When a vacuum-separated Hf0.5Zr0.5O2 (101) slab containing 6 cation planes and constructed from the tetragonal structure (space group P42/nmc) (indexed on a 3.6 × 3.6 × 5.2 Å cell, Hf and Zr in alternate planes, with 2 H2O taken up on each face, doped with 1 Si for Hf per 45 Å² cell, dopants in the outermost cation layer at the face with the higher vacuum level before doping) is calculated with PBEsol on r2SCAN+rVV10 geometries (remark: not checked against measurements), the solution energy (taking up α-cristobalite and giving off monoclinic HfO2) is 0.377 eV per Si.